Relaxed structures from a DFT study of the ligand transfer F* + HfCl4 → Cl* + HfFCl3, which hands Cl to a top Si atom (originally bonded to 3 O and 1 F) on α-cristobalite SiO2(101) with 4.9 F per nm²

They can include metastable forms and reference structures, such as a clean host or a free molecule. Learned potentials proposed many of the starting structures, and made any amorphous part.

A slab (Cl4F8H8HfO56Si32), relaxed in r2SCAN+rVV10 with the first 40 atoms held:
109
Lattice="12.8567 0 0 -2.0524 12.6918 0 0 0 25" pbc="T T F"
H 7.08 2.814 6
H 3.353 5.987 6
H -0.375 9.16 6
H 8.755 12.333 6
H 1.73 0.184 6.474
H 10.859 3.357 6.474
H 7.132 6.53 6.474
H 3.405 9.703 6.474
O 5.86 1.102 7.332
O 2.133 4.275 7.332
O 11.262 7.448 7.332
O 7.535 10.621 7.332
Si 6.589 2.542 7.355
Si 2.862 5.715 7.355
Si -0.866 8.888 7.355
Si 8.264 12.061 7.355
Si 2.254 0.295 7.843
O 9.267 0.518 7.774
Si 11.383 3.467 7.843
O 5.539 3.691 7.774
Si 7.656 6.64 7.843
O 1.812 6.864 7.774
Si 3.929 9.813 7.843
O 10.941 10.037 7.774
O 0 2.816 7.898
O 9.129 5.989 7.898
O 5.402 9.162 7.898
O 1.675 12.335 7.898
Si 5.232 0.017 8.345
O 2.383 1.84 8.29
Si 1.505 3.19 8.345
O 11.512 5.013 8.29
Si 10.634 6.363 8.345
O 7.785 8.186 8.29
Si 6.907 9.536 8.345
O 4.058 11.358 8.29
O 7.806 2.577 8.414
O 4.078 5.75 8.414
O 0.351 8.923 8.414
O 9.481 12.096 8.414
Si 9.104 1.718 8.847
Si 5.378 4.895 8.839
Si 1.649 8.064 8.847
Si 10.778 11.237 8.845
O 10.408 2.674 8.865
O 6.681 5.848 8.865
O 2.952 9.02 8.865
O -0.775 12.193 8.865
O 5.258 0.648 9.833
O 1.534 3.813 9.838
O 10.664 6.988 9.835
O 6.933 10.162 9.835
O 8.903 1.126 10.334
O 5.18 4.299 10.322
O 1.45 7.47 10.333
O 10.578 10.641 10.33
Si 4.703 0.348 11.317
O 0.205 2.103 11.296
Si 0.956 3.532 11.317
O 9.372 5.28 11.327
Si 10.112 6.716 11.327
O 5.635 8.454 11.324
Si 6.379 9.888 11.326
O 1.909 11.606 11.293
O 3.643 1.495 11.737
O -0.072 4.698 11.734
O 9.068 7.875 11.733
O 5.338 11.049 11.736
Si 9.502 1.276 11.83
Si 5.796 4.456 11.807
Si 2.058 7.616 11.826
Si -1.673 10.795 11.822
O 10.968 0.604 11.909
O 7.26 3.79 11.885
O 3.528 6.957 11.891
O -0.204 10.132 11.896
O 9.657 2.829 12.244
O 5.932 6.004 12.238
O 2.197 9.169 12.246
O -1.528 12.352 12.229
Si 12.479 0.988 12.305
Si 8.765 4.164 12.318
Si 5.034 7.336 12.317
Si 1.306 10.505 12.304
O 5.904 0.39 12.387
O 2.163 3.54 12.393
O 11.327 6.757 12.386
O 7.594 9.925 12.386
O 8.509 0.511 12.838
Si 3.499 2.733 12.753
O 4.791 3.671 12.788
Si -0.229 5.902 12.802
O 1.075 6.839 12.835
Si 8.9 9.078 12.798
O 10.198 10.027 12.834
Si 5.164 12.248 12.807
F 12.544 1.566 13.764
F 8.794 4.731 13.782
F 5.072 7.902 13.781
F 1.353 11.099 13.759
F 3.349 2.148 14.231
F -0.439 5.309 14.235
F 8.696 8.486 14.233
F 4.96 11.65 14.238
Cl 6.237 2.23 15.416
Cl 3.343 4.914 15.534
Hf 4.309 3.005 16.465
Cl 2.838 1.361 17.14
Cl 5.128 3.804 18.453

A slab (Cl4F8H8HfO56Si32), relaxed in r2SCAN+rVV10 with the first 40 atoms held:
109
Lattice="12.8567 0 0 -2.0524 12.6918 0 0 0 25" pbc="T T F"
H 7.08 2.814 6
H 3.353 5.987 6
H -0.375 9.16 6
H 8.755 12.333 6
H 1.73 0.184 6.474
H 10.859 3.357 6.474
H 7.132 6.53 6.474
H 3.405 9.703 6.474
O 5.86 1.102 7.332
O 2.133 4.275 7.332
O 11.262 7.448 7.332
O 7.535 10.621 7.332
Si 6.589 2.542 7.355
Si 2.862 5.715 7.355
Si -0.866 8.888 7.355
Si 8.264 12.061 7.355
Si 2.254 0.295 7.843
O 9.267 0.518 7.774
Si 11.383 3.467 7.843
O 5.539 3.691 7.774
Si 7.656 6.64 7.843
O 1.812 6.864 7.774
Si 3.929 9.813 7.843
O 10.941 10.037 7.774
O 0 2.816 7.898
O 9.129 5.989 7.898
O 5.402 9.162 7.898
O 1.675 12.335 7.898
Si 5.232 0.017 8.345
O 2.383 1.84 8.29
Si 1.505 3.19 8.345
O 11.512 5.013 8.29
Si 10.634 6.363 8.345
O 7.785 8.186 8.29
Si 6.907 9.536 8.345
O 4.058 11.358 8.29
O 7.806 2.577 8.414
O 4.078 5.75 8.414
O 0.351 8.923 8.414
O 9.481 12.096 8.414
Si 9.104 1.718 8.848
Si 5.378 4.895 8.839
Si 1.649 8.064 8.847
Si 10.778 11.237 8.845
O 10.408 2.674 8.865
O 6.681 5.848 8.865
O 2.953 9.02 8.865
O -0.775 12.192 8.865
O 5.26 0.648 9.833
O 1.533 3.812 9.838
O 10.664 6.988 9.835
O 6.932 10.162 9.835
O 8.905 1.127 10.335
O 5.179 4.298 10.321
O 1.452 7.473 10.334
O 10.573 10.64 10.328
Si 4.698 0.351 11.314
O 0.195 2.105 11.295
Si 0.951 3.532 11.316
O 9.362 5.283 11.322
Si 10.106 6.717 11.325
O 5.628 8.459 11.325
Si 6.376 9.892 11.326
O 1.901 11.61 11.289
O 3.64 1.502 11.728
O -0.075 4.701 11.73
O 9.064 7.878 11.729
O 5.338 11.056 11.734
Si 9.497 1.28 11.834
Si 5.791 4.458 11.807
Si 2.054 7.621 11.829
Si -1.678 10.795 11.82
O 10.961 0.607 11.922
O 7.253 3.789 11.89
O 3.524 6.963 11.904
O -0.21 10.131 11.893
O 9.654 2.835 12.244
O 5.929 6.007 12.234
O 2.192 9.175 12.25
O -1.532 12.352 12.226
Si 12.476 0.989 12.307
Si 8.759 4.168 12.318
Si 5.033 7.34 12.319
Si 1.299 10.509 12.302
O 5.894 0.391 12.39
O 2.155 3.537 12.397
O 11.319 6.755 12.388
O 7.59 9.926 12.387
Si 3.494 2.735 12.749
O 8.498 0.522 12.84
O 4.782 3.678 12.789
Si -0.235 5.903 12.8
O 1.067 6.844 12.834
Si 8.896 9.079 12.797
O 10.194 10.028 12.834
Si 5.158 12.253 12.807
F 12.553 1.568 13.766
F 8.789 4.74 13.779
F 5.086 7.902 13.784
F 1.341 11.111 13.754
F 3.35 2.135 14.223
F -0.442 5.306 14.232
F 8.692 8.485 14.231
F 4.953 11.651 14.237
Cl 6.222 2.233 15.433
Cl 3.29 4.87 15.543
Hf 4.264 2.958 16.463
Cl 2.818 1.275 17.097
Cl 5.035 3.753 18.472

A slab (Cl4F8H8HfO56Si32), relaxed in r2SCAN+rVV10 with the first 40 atoms held:
109
Lattice="12.8567 0 0 -2.0524 12.6918 0 0 0 25" pbc="T T F"
H 7.08 2.814 6
H 3.353 5.987 6
H -0.375 9.16 6
H 8.755 12.333 6
H 1.73 0.184 6.474
H 10.859 3.357 6.474
H 7.132 6.53 6.474
H 3.405 9.703 6.474
O 5.86 1.102 7.332
O 2.133 4.275 7.332
O 11.262 7.448 7.332
O 7.535 10.621 7.332
Si 6.589 2.542 7.355
Si 2.862 5.715 7.355
Si -0.866 8.888 7.355
Si 8.264 12.061 7.355
Si 2.254 0.295 7.843
O 9.267 0.518 7.774
Si 11.383 3.467 7.843
O 5.539 3.691 7.774
Si 7.656 6.64 7.843
O 1.812 6.864 7.774
Si 3.929 9.813 7.843
O 10.941 10.037 7.774
O 0 2.816 7.898
O 9.129 5.989 7.898
O 5.402 9.162 7.898
O 1.675 12.335 7.898
Si 5.232 0.017 8.345
O 2.383 1.84 8.29
Si 1.505 3.19 8.345
O 11.512 5.013 8.29
Si 10.634 6.363 8.345
O 7.785 8.186 8.29
Si 6.907 9.536 8.345
O 4.058 11.358 8.29
O 7.806 2.577 8.414
O 4.078 5.75 8.414
O 0.351 8.923 8.414
O 9.481 12.096 8.414
Si 9.104 1.718 8.848
Si 5.378 4.894 8.84
Si 1.649 8.064 8.847
Si 10.779 11.237 8.845
O 10.408 2.674 8.865
O 6.681 5.848 8.865
O 2.953 9.019 8.865
O -0.775 12.193 8.865
O 5.26 0.647 9.834
O 1.532 3.818 9.835
O 10.664 6.988 9.835
O 6.932 10.162 9.835
O 8.907 1.126 10.334
O 5.181 4.299 10.323
O 1.448 7.47 10.332
O 10.578 10.642 10.33
Si 4.7 0.356 11.317
O 0.196 2.112 11.291
Si 0.949 3.54 11.312
O 9.357 5.292 11.33
Si 10.106 6.724 11.326
O 5.624 8.465 11.327
Si 6.374 9.896 11.326
O 1.9 11.617 11.3
O 3.644 1.511 11.727
O -0.078 4.708 11.727
O 9.068 7.891 11.725
O 5.337 11.064 11.729
Si 9.5 1.284 11.832
Si 5.791 4.463 11.811
Si 2.053 7.62 11.825
Si -1.676 10.802 11.823
O 10.965 0.612 11.923
O 7.253 3.794 11.898
O 3.523 6.959 11.895
O -0.209 10.136 11.904
O 9.656 2.839 12.237
O 5.93 6.013 12.233
O 2.195 9.175 12.24
O -1.527 12.361 12.222
Si 12.479 0.996 12.305
Si 8.76 4.172 12.321
Si 5.028 7.343 12.318
Si 1.303 10.509 12.307
O 5.898 0.398 12.39
O 2.156 3.548 12.388
O 11.318 6.762 12.389
O 7.586 9.931 12.388
Si 3.492 2.744 12.747
O 8.502 0.526 12.84
O 4.781 3.686 12.795
Si -0.236 5.908 12.8
O 1.067 6.847 12.834
Si 8.896 9.088 12.797
O 10.19 10.042 12.836
Si 5.162 12.258 12.805
F 12.56 1.578 13.763
F 8.798 4.734 13.787
F 5.067 7.903 13.784
F 1.356 11.096 13.764
F 3.329 2.145 14.218
F -0.443 5.308 14.23
F 8.694 8.49 14.229
F 4.962 11.652 14.234
Cl 6.135 2.245 15.519
Cl 3.228 4.895 15.526
Hf 4.143 2.973 16.481
Cl 2.643 1.313 17.052
Cl 4.84 3.744 18.526
